Computed values

The (001) surface plane of monoclinic hafnium dioxide (HfO2) (C2/m) (8.1 Å thick film) was studied in HSE06, where its VBM depth below vacuum equals 9.25 eV. Within DD-r²SCANH, O-site S (S_O) (site 5 of 5) in triclinic H2CuSeO5 (P-1) (1-in-20 replacement) (remark: doubtful) is found to have a computed maximum bandgap in the neighbourhood of the Fermi energy of 4.192 eV. K-site Ca (Ca_K) in monoclinic K2Na2ThO4 (C2/m) (1-in-6 replacement) was studied in PBEsol, where its M_tot per cell equals 0.926 μ_B and its max. atomic spin moment m_s equals 0.017 μ_B. Within r2SCAN, neutral antisite As on the S sublattice (As_S) (site 2 of 2) in rhombohedral La8As3PS4 (R-3m) (32-atom supercell) is found to have a density of electronic states g(E) within roughly 0.4 eV on either side of the Fermi level of 0.356 states/eV per atom. Within LDA, the (110) surface of Y4ZnAl3 (P4/mmm) (10.0 Å film) is found to have a computed energy gap of 0.00 eV. Neutral antisite In on the Al sublattice (In_Al) in orthorhombic In2Ga3AlAs6 (Pmm2) (48-atom simulation cell, with respect to the elemental phases) was studied in r²SCAN+rVV10 (remark: doubtful: it includes the strain energy of another functional's geometry), where its formation energy E_f equals 0.50 eV. Within r2SCAN, Ni2AuZn (Pmmn) is found to have a V/N of 12.8 Å³/atom. The (010) surface of SrCuInSe3 (P21/m) (10.1 Å film) was studied in PBEsol, where its VBM depth below vacuum equals 5.01 eV. Within r2SCAN, a thin film exposing the (100) face of Fe2Co3Ni2 (~8 Å thick, indexed on the ordered crystal's axes, outermost Fe replaced by Cu) is found to have a density of electronic states g(E) within roughly 0.2 eV on either side of the Fermi level of 0.811 states/eV per atom, a spin polarization near the Fermi level of -68.03 % and a max. atomic spin moment m_s of 2.969 μ_B. Within LDA+SOC, the tetragonal RbK2OsO4(100) surface (I-4m2) (6.3 Å thick film) is found to have a VBM depth below vacuum of 3.24 eV. Within r2SCAN, the (10-10) surface of Ti6BP2 (P-62m) (16.9 Å film) is found to have a work function of 3.85 eV. Within r²SCAN+D3(BJ), triclinic AlGa2Se3 (P-1) is found to have a density of 4.513 g/cc, an avg. NN distance r_NN of 2.431 Å, a length of lattice vector a of 6.519 Å, a length of lattice vector b of 6.519 Å, a cell parameter along the c axis of 8.351 Å and a mean nearest-neighbour (NN) distance of gallium for a coordination number of 4 of 2.469 Å. the orthorhombic Re3Ru(100) surface (Imm2) (5.5 Å thick film) was studied in PBEsol, where its work function equals 4.75 eV. Within r2SCAN, a neutral O interstitial in H6Cu3NiO6Cl2 (R-3m) (36-atom cell, from the pure elements) is found to have a formation energy E_f of 1.22 eV. Neutral antisite Hf on the Ti sublattice (Hf_Ti) in hexagonal HfTiN2 (P6_3/mmc) (32-atom simulation cell, with respect to the elemental phases) was studied in WC (remark: doubtful: it includes the strain energy of another functional's geometry), where its formation energy E_f equals -0.15 eV. Within rMS-RPBEl, a neutral Ni-on-Se antisite in Ni3Bi2Se2 (I213) (28-atom cell, from the pure elements) (remark: doubtful: it includes the strain energy of another functional's geometry) is found to have a formation energy E_f of 2.44 eV. Within vdW-DF-cx, the orthorhombic Ta3Mo(100) surface (Pmma) (9.2 Å thick film) is found to have a density of electronic states g(E) within roughly 0.2 eV on either side of the Fermi level of 1.060 states/eV per atom. Within PBEsol, hexagonal NaGeSb (P6_3mc) is found to have a Hill shear modulus of 17.16 GPa, a Young's modulus (Voigt–Reuss–Hill average) of 43.18 GPa, an elastic stiffness c11 of 68.18 GPa, an elastic stiffness c12 of 18.63 GPa, an elastic stiffness c13 of 17.40 GPa and an elastic stiffness c33 of 36.39 GPa. Within r2SCAN, neutral antisite Zr on the Co sublattice (Zr_Co) (site 1 of 4) in monoclinic Zr3Co8Ni (Cm) (36-atom supercell) is found to have a density of electronic states g(E) within roughly 0.4 eV on either side of the Fermi level of 0.935 states/eV per atom, a spin polarization near the Fermi level of -41.70 %, a M_tot per cell of 27.06 μ_B and a max. atomic spin moment m_s of 1.671 μ_B. Within LDA, Mo-site Bi (Bi_Mo) in rhombohedral molybdenum(IV) sulfide (1-in-12 replacement) (remark: doubtful) is found to have a M_tot per cell of 0.417 μ_B and a max. atomic spin moment m_s of 0.099 μ_B. Within r²SCAN+rVV10, the tetragonal CoAgAl2(100) surface (I-4m2) (5.5 Å thick film) is found to have a specific surface energy of 1.91 J/m². Within rVV10, a neutral Te vacancy (V_Te) in tetragonal titanium monotelluride (TiTe) (P4/nmm) (Ti-rich case, periodic cell with 32 atoms) is found to have a formation energy E_f of 1.16 eV. Within GW (G0W0 from r²SCAN), In6TeS3Se2 (P3m1) is found to have a computed maximum bandgap in the neighbourhood of the Fermi energy of 1.045 eV and a computed occupied-unoccupied gap of 1.045 eV. Within vdW-DF3-opt1, the orthorhombic Mg3ZnGa4(100) surface (Immm) (7.5 Å thick film) (remark: doubtful: it includes the strain energy of another functional's geometry) is found to have a specific surface energy of 0.74 J/m². Within PBEsol, a neutral Mo vacancy (V_Mo) (14-fold site) in tetragonal Nb3WMo4 (P4/mmm) (32-atom supercell) is found to have a density of electronic states g(E) within roughly 0.4 eV on either side of the Fermi level of 0.697 states/eV per atom. Within r2SCAN, the tetragonal Pt5PdCu4(101) surface (P4/mmm) (10.8 Å thick film) is found to have an avg. NN distance r_NN of 2.587 Å, a film thickness measured between the outermost atomic centers of 9.880 Å and a separation of the closest pair of atoms of 2.487 Å. Ge substituting for Si in Nb5Cu4Si4 (I4/m) (1 in 12) was studied in r2SCAN, where its substitution energy equals 0.53 eV. orthorhombic Ag12In3Au (Fmm2) was studied in PBEsol, where its E_f equals -0.07 eV atom⁻¹. The (100) surface of AgNbSe3 (Cmcm) (3.5 Å film) was studied in PBEsol, where its CBM depth below vacuum equals 4.96 eV. Within r²SCAN+SOC, Y-site La (La_Y) in tetragonal Y2Pt2Bi (P4/mbm) (1-in-12 replacement) is found to have a density of electronic states g(E) within roughly 0.4 eV on either side of the Fermi level of 0.417 states/eV per atom. Within PET-OMat-S (machine-learned potential), Ba2GeTe4 (P21/m) is found to have a Hill shear modulus of 7.81 GPa, a Young's modulus (Voigt–Reuss–Hill average) of 20.71 GPa, an ω_max(Γ) of the simulation cell of 221.4 cm-1, a VRH Poisson's ratio of 0.327, an isotropic aggregate V_P of 2.428 km s⁻¹ and a speed of sound (shear waves, polycrystal) of 1.232 km s⁻¹. Within LDA, monoclinic CaCu3AuAl8 (C2/m) is found to have a density of electronic states g(E) within roughly 0.4 eV on either side of the Fermi level of 0.239 states/eV per atom.